| Compound | Symmetry | Theory | ΔHf [eV atom⁻¹] |
|---|---|---|---|
| rhombohedral Na4AsF | R-3m | DFT (PBE) | -1.07 |
| Y3ScRh4 | Im-3m | DFT (PBE) | -0.85 |
| Tm3Ni4Ge4 | Immm | DFT (PBE) | -0.71 |
| NiRhCo2 | P3m1 | SevenNet-l3i5 (machine-learned potential) | 0.03 |
| cubic PbCdCu2 | Fm-3m | DFT-LDA | 0.28 |
| trigonal PbSi2C2Sn | P3m1 | PET-OMat-S (machine-learned potential) | 0.46 |
| In5ScN6 | Cm | PET-MAD-S 1.6 (machine-learned potential) | -0.41 |
| Cs2Pb2BrCl5 | I4/mmm | DFT (PBEsol) | -1.52 |